crystal; space group; system; theory; remark; result
4H-SiC; P6₃mc; Si monovacancy (V_Si), 4H polytype, charge -1, spin 3/2, on the hexagonal site of Si, about C3v symmetry, nucleus: Si with 4 C at 1.89 Å, 4.66 Å from the atom with the most spin, mean of 3 alike; DD-PBE0 on HSE06 geometries; -; N↑ − N↓ in the atom's Voronoi cell 0.005 electrons
CH₂OH on the Co/Si-terminated (100) surface of CoSi; -; -; RPBE//rev-vdW-DF2; the same calculation in rev-vdW-DF2 missed its lab check; reaction energy to form it from the gases CH₄, H₂O and H₂ 1.64 eV
K₂Mg₅Sn₃; I4/mmm; after r2SCAN structural relaxation; HSE06; -; average carrier speed at the Fermi level 2.85 ×10⁵ m/s
gas-phase dissociative ionization e⁻ + GaCp → Ga + Cp⁺ + 2 e⁻; -; -; ωB97M-V//ωB97X-D3(BJ); not checked against measurements; thermochemical threshold Eth(0 K) 11.92 eV
anatase-phase TiO₂ with 2 Sr substituted for Ti and 2 O atoms removed in a cell of 8 formula units; -; lowest-energy configuration in the search, zero-stress geometry, symmetry P1̄; PBEsol; "not checked against measurements; the anatase cell is probably only metastable; the anatase cell is partly reconstructed"; calculated band-gap energy 2.75 eV
neutral Mg atom interacting with a neutral Zn atom in vacuum; -; lowest state found, φ defined by V(r) = (Z_1Z_2e²/4πε_0r)φ(r); scalar-relativistic r²SCAN; not checked against measurements; "φ(r = 1.1 Å) 0.00808; φ(r = 1.2 Å) 0.00597; φ(r = 1.3 Å) 0.00454; φ(r = 1.4 Å) 0.00352; φ(r = 1.5 Å) 0.00276; φ(r = 1.6 Å) 0.00219"
ordinary Al–O bond in the vicinity of the interface of amorphous Al₂O₃ on amorphous InGaZn₄O₇; -; 1.3 Å into the amorphous Al2O3 from interface 2, total charge 0, reaction: Al-O + H2 → Al-H + H-O; r²SCAN+rVV10; "one path at one site in one model; more than one step, with one saddle converged; not checked against measurements"; saddle-point energy relative to the neutral site and H₂ at infinite separation 2.88 eV
m-ZrO₂; -; La at the Zr position (La_Zr), charge +1, spin 1, about C1 symmetry, nucleus: Zr with 7 O at 2.03 to 2.33 Å, 3.96 Å from the atom with the most spin; r²SCAN on HSE06 geometries; "a lower, rearranged state exists; the isotropic part is numerically unsure by about 3 MHz; the isotropic part lacks core polarization; in a test radical the isotropic part was over 25% off the all-electron value"; ⁹¹Zr Fermi contact term A_iso -3.15 MHz
α-cristobalite SiO₂(101) with a single-silanol surface concentration of 4.9 × 10¹⁴ cm⁻²; -; reaction O-H* + SiH3(NSi2H6) → O-SiH2(NSi2H6)* + H2 (first ligand exchange), A_cell = 1.63 nm²; r²SCAN+rVV10; -; "zero-point correction to the barrier height measured from the adsorbed reactants -0.06 eV; zero-point correction to ETS − E(separated reactants) -0.04 eV; ZPE contribution to the adsorption energy of the intact reactant 0.02 eV; ZPE correction to the reaction energy from separated reactants to separated products -0.16 eV"
β-Ga₂O₃ (C2/m) containing F_O defects at 9.5×10²⁰ cm⁻³ (1.67% of all O sites); -; neutral dopant in a periodic supercell, site coordinated by 3 Ga (1 tetrahedral), undoped r2SCAN lattice parameters, Cs site symmetry, without SOC; LAK on r²SCAN geometries; not checked against measurements; calculated undoped host band gap 3.245 eV
amorphous InGaZnO4 of low density (5.53 g/cm³); -; "O atom (of a hydroxyl; neighbours Ga at 1.87 Å (which has 4 O), In at 2.24 Å (6 O); H at 1.019 Å; 1.02 Å from the defect) at interstitial H (charge -1; as a hydroxyl; nearest metals Ga at 2.2 Å, Zn at 2.4 Å, In at 2.7 Å, Ga at 2.8 Å and Zn at 2.9 Å)"; HSE06 ΔSCF on r²SCAN geometries; "a learned potential made the glass; metals trap two of the electrons, and in HSE06 such forms are almost never as stable as charge +1; includes a lasting rearrangement of the glass; without the cell's charged background, about 0.2 eV higher per unit of positive charge"; O 1s core-level binding energy shift relative to the O average in the defect-free film 1.05 eV
antipolar orthorhombic (Pbca) HfO2 with Al on 6.25% of the cation sites and compensating vacancies on 1.56% of the O sites, with the dopants filling adjacent cation planes in turn, normal to the polar phase's b axis; -; stress-free, Hf30Al2O63 cell; r²SCAN+rVV10; not checked against measurements; relative energy with respect to the ferroelectric Pca2_1 phase -6.5 meV per formula unit